First-principles data

## NiCr2B2 [P4/mbm], neutral Cr_Ni center, 40-site supercell
DFT (r2SCAN) results
mean outward relaxation of the nearest neighbours around the defect: 0.043 Å
maximum atomic displacement in the host lattice: 0.043 Å

## Zn4HgS2Te3 [R3m], neutral Va_S center (site 1 of 2), 40-site supercell
DFT (r2SCAN) results
mean outward relaxation of the nearest neighbours around the defect: -0.093 Å
maximum atomic displacement in the host lattice: 0.898 Å

## Al4Pt3TiY2 [P-4m2], neutral Al_Pt center (8-fold site), 30-site supercell
DFT (r2SCAN) results
mean outward relaxation of the nearest neighbours around the defect: 0.037 Å
maximum atomic displacement in the host lattice: 0.071 Å

## TiZrTe4 [P2/m], neutral Te_Ti center, 24-site supercell
r²SCAN+D3(BJ) results
mean outward relaxation of the nearest neighbours around the defect: 0.169 Å
maximum atomic displacement in the host lattice: 0.183 Å

## PdPtMg2 [Cmmm], neutral Pd_Pt center, 32-site supercell
DFT (r2SCAN) results
mean outward relaxation of the nearest neighbours around the defect: 0.004 Å
maximum atomic displacement in the host lattice: 0.011 Å

## VCr3InTe8 [R3m], neutral Va_Te center (next to 3 Cr), 26-site supercell
DFT (r2SCAN) results
mean outward relaxation of the nearest neighbours around the defect: 0.130 Å
maximum atomic displacement in the host lattice: 0.132 Å

## KCN4HO5 [Cc], neutral Va_N center (site 3 of 4), 24-site supercell
DFT (r2SCAN) results
mean outward relaxation of the nearest neighbours around the defect: -0.390 Å
maximum atomic displacement in the host lattice: 0.936 Å

## Nb7TaN5 [Amm2], neutral Va_N center (next to 6 Nb), 26-site supercell
DFT (r2SCAN) results
mean outward relaxation of the nearest neighbours around the defect: -0.014 Å
maximum atomic displacement in the host lattice: 0.059 Å

## Zn5Hg2S4Se3 [Cm], neutral Va_Hg center (next to 1 S and 3 Se), 42-site supercell
DFT (r2SCAN) results
mean outward relaxation of the nearest neighbours around the defect: -0.352 Å
maximum atomic displacement in the host lattice: 0.387 Å

## Mo6SnSe8 [R-3], neutral Se vacancy (3-fold site), 30-atom cell
DFT (r2SCAN) results
mean outward relaxation of the nearest neighbours around the defect: 0.020 Å
maximum atomic displacement in the host lattice: 0.110 Å

## Ti2TaGe2 [P4/mbm], neutral Ta vacancy, 30-atom cell
DFT (r2SCAN) results
mean outward relaxation of the nearest neighbours around the defect: -0.073 Å
maximum atomic displacement in the host lattice: 0.143 Å

## Cd4SSe2Te [Pma2], neutral Te_Se center (site 2 of 2), 32-site supercell
hybrid DFT (HSE06) results
mean outward relaxation of the nearest neighbours around the defect: 0.133 Å
maximum atomic displacement in the host lattice: 0.140 Å

## Bi2CoTi4 [C2/c], neutral Va_Co center, 28-site supercell
DFT (r2SCAN) results
mean outward relaxation of the nearest neighbours around the defect: -0.067 Å
maximum atomic displacement in the host lattice: 0.107 Å

## MnCaF6 [R-3], neutral Mn_Ca center, 32-site supercell
DFT (PBEsol) results
mean outward relaxation of the nearest neighbours around the defect: -0.291 Å
maximum atomic displacement in the host lattice: 0.506 Å

## CuBiIn4Se8 [R3m], neutral In vacancy (4-fold site), 28-atom cell
DFT (r2SCAN) results
mean outward relaxation of the nearest neighbours around the defect: -0.048 Å
maximum atomic displacement in the host lattice: 0.259 Å

## MoNbTa3S10 [R3m], neutral Va_S center (site 4 of 10), 45-site supercell
r²SCAN+D3(BJ) results
mean outward relaxation of the nearest neighbours around the defect: 0.198 Å
maximum atomic displacement in the host lattice: 0.577 Å

## TiTa3V8 [P3m1], neutral V vacancy (site 2 of 4), 36-atom cell
DFT (r2SCAN) results
mean outward relaxation of the nearest neighbours around the defect: -0.180 Å
maximum atomic displacement in the host lattice: 0.193 Å

## Pb4Cd3SnSe8 [Pm], neutral Pb vacancy (site 3 of 4), 32-atom cell
DFT (r2SCAN) results
mean outward relaxation of the nearest neighbours around the defect: -0.047 Å
maximum atomic displacement in the host lattice: 0.538 Å

## HfPtPd2 [Cmcm], neutral Hf vacancy, 32-atom cell
DFT (r2SCAN) results
mean outward relaxation of the nearest neighbours around the defect: -0.021 Å
maximum atomic displacement in the host lattice: 0.054 Å

## AlInCu2SSe3 [P1], neutral Cu_Al center, 40-site supercell
DFT (r2SCAN) results
mean outward relaxation of the nearest neighbours around the defect: -0.004 Å
maximum atomic displacement in the host lattice: 0.079 Å

## SnSTe [R3m], neutral S vacancy (site 1 of 2), 24-atom cell
DFT (r2SCAN) results
mean outward relaxation of the nearest neighbours around the defect: -0.050 Å
maximum atomic displacement in the host lattice: 0.465 Å

## Hf8C3N3 [P-1], neutral Va_Hf center (site 2 of 5), 28-site supercell
DFT (r2SCAN) results
mean outward relaxation of the nearest neighbours around the defect: 0.101 Å
maximum atomic displacement in the host lattice: 0.142 Å

## Ag5IrSc6 [Immm], neutral Ag_Sc center (next to 7 Ag, 1 Ir and 6 Sc), 24-site supercell
DFT (r2SCAN) results
mean outward relaxation of the nearest neighbours around the defect: 0.020 Å
maximum atomic displacement in the host lattice: 0.249 Å

## AlInPSb [P1], neutral Va_Sb center (site 2 of 4), 32-site supercell
DFT (r2SCAN) results
mean outward relaxation of the nearest neighbours around the defect: -0.304 Å
maximum atomic displacement in the host lattice: 0.960 Å

## Zn2CdMgO4 [P-42m], neutral Cd_Zn center, 32-site supercell
DFT (r2SCAN) results
mean outward relaxation of the nearest neighbours around the defect: 0.189 Å
maximum atomic displacement in the host lattice: 0.189 Å

## Hf5C3Si2 [C2/m], neutral Va_C center (site 2 of 2), 30-site supercell
DFT (r2SCAN) results
mean outward relaxation of the nearest neighbours around the defect: 0.107 Å
maximum atomic displacement in the host lattice: 0.276 Å

## Al3Co [P-1], neutral Va_Al center (site 5 of 7), 32-site supercell
DFT (r2SCAN) results
remark: doubtful: a label or description may not fit the structure that was computed
mean outward relaxation of the nearest neighbours around the defect: 0.167 Å

## Al3Zn4AuLa2 [P-4m2], neutral Au_Zn center (site 1 of 3), 30-site supercell
DFT (r2SCAN) results
mean outward relaxation of the nearest neighbours around the defect: -0.004 Å
maximum atomic displacement in the host lattice: 0.073 Å

## TiHfSi2O8 [P3], neutral Va_Si center (site 2 of 2), 36-site supercell
DFT (r2SCAN) results
mean outward relaxation of the nearest neighbours around the defect: -0.440 Å
maximum atomic displacement in the host lattice: 1.922 Å

## AgAlSe2 [R-3m], neutral Se-on-Al antisite, 28-atom cell
DFT (r2SCAN) results
mean outward relaxation of the nearest neighbours around the defect: 0.106 Å
maximum atomic displacement in the host lattice: 0.451 Å

## Ga3NP2 [Imm2], neutral Ga vacancy (next to 1 N), 30-atom cell
DFT (r2SCAN) results
remark: doubtful: the result may have an error that comes from the set-up or the analysis
mean outward relaxation of the nearest neighbours around the defect: 0.220 Å

## Cu2NiPt [I4/mmm], neutral Va_Cu center, 32-site supercell
DFT (PBEsol) results
mean outward relaxation of the nearest neighbours around the defect: -0.029 Å
maximum atomic displacement in the host lattice: 0.066 Å